BiAuSeS in R3m by r²SCAN+rVV10 -> electron effective mass in the ab plane 0.17 m_e, electron m* (∥ c) 1.7 m_e
CsEu(CO3)2 in C2/c, No. 15 by r2SCAN -> electron effective mass at 2° from the a axis 3.3 m_e, effective electron mass in the b direction 3.7 m_e, me* (2° from c*) 26 m_e
CuHgSeCl in Pbam, No. 55 by r2SCAN -> effective electron mass in the b direction 0.31 m_e, electron effective mass along [100] 0.35 m_e, electron m* (∥ c) 0.46 m_e
Bi2CmO4I in P4/mmm, No. 123 by r2SCAN -> electron effective mass in the ab plane 0.19 m_e, electron m* (∥ c) 0.55 m_e
Li4SmTm3Te8 in R-3m, No. 166 by r²SCAN+rVV10 -> electron effective mass in the ab plane 0.38 m_e, electron m* (∥ c) 0.54 m_e
SrSbO2Te in Cmcm, No. 63 by r2SCAN -> electron effective mass along [100] 0.19 m_e, electron m* (∥ c) 0.31 m_e, effective electron mass in the b direction 6.9 m_e
MgCo5MnO12 in P1, No. 1 by r²SCAN+U+rVV10 -> electron effective mass at 10° from the normal to the ac plane 30 m_e, electron effective mass at 10° from the a axis 48 m_e
Ba2CaYCo8O14 in P1, No. 1 by r²SCAN+U -> electron effective mass along [1−10] 24 m_e
Er2UO6 in Immm by r2SCAN -> electron effective mass along [100] 1.2 m_e, effective electron mass in the b direction 22 m_e
BaS3 in Aea2, No. 41 by r²SCAN+rVV10 -> effective electron mass in the b direction 0.68 m_e, electron m* (∥ c) 0.85 m_e, electron effective mass along [100] 7.8 m_e
Ag2InGaS4 in I-4, No. 82 by r2SCAN -> electron effective mass in the ab plane 0.18 m_e, electron m* (∥ c) 0.16 m_e
AgZnF5 in P-1, No. 2 by r2SCAN -> electron effective mass at 20° from [11−1] 1.6 m_e, electron effective mass at 15° from [101] 4.5 m_e, electron effective mass at 21° from [011] 12 m_e
RbPbCrF6 in P3 by r²SCAN+U -> electron effective mass in the ab plane 3.4 m_e, electron m* (∥ c) 2.4 m_e
Cs2Li2ZnF6 in R-3m, No. 166 by r2SCAN -> electron effective mass in the ab plane 0.55 m_e, electron m* (∥ c) 0.51 m_e
HgSiAsH in P3m1, No. 156 by r²SCAN+rVV10 -> electron effective mass in the ab plane 0.21 m_e, electron m* (∥ c) 0.41 m_e
BaCuSbTe3 in P2_1/m, No. 11 by r²SCAN+rVV10 -> effective electron mass in the b direction 0.13 m_e, effective mass of electrons normal to the (100) plane 0.36 m_e, electron m* (∥ c) 1.7 m_e
PbCd2MnCl8 in P2/m, No. 10 by r²SCAN+U+rVV10 -> electron effective mass at 15° from [10−1] 1.9 m_e, electron effective mass perpendicular to that direction 0.56 m_e
rhombohedral BaBiO3 by r2SCAN -> electron effective mass in the ab plane 0.23 m_e, electron m* (∥ c) 0.33 m_e
Y(SeO3)Br in Pnma by r2SCAN -> effective electron mass in the b direction 1.1 m_e, electron m* (∥ c) 13 m_e, electron effective mass along [100] 18 m_e
CsTlUCl6 in P-31c by r²SCAN+U -> electron effective mass in the ab plane 37 m_e, electron m* (∥ c) 17 m_e
Tl3Ni2CoF9 in P-3m1, No. 164 by r²SCAN+U -> electron effective mass in the ab plane 1.2 m_e, electron m* (∥ c) 1.7 m_e
CsThS2F in P21/m by r²SCAN+rVV10 -> effective electron mass in the b direction 0.75 m_e, electron m* (∥ c) 1.1 m_e
RbKNa2Li12Si4O16 in I4/m, No. 87 by r2SCAN -> electron effective mass in the ab plane 0.54 m_e, electron m* (∥ c) 0.57 m_e
K3ErV2O8 in P-3m1, No. 164 by r2SCAN -> electron effective mass in the ab plane 1.5 m_e, electron m* (∥ c) 3.6 m_e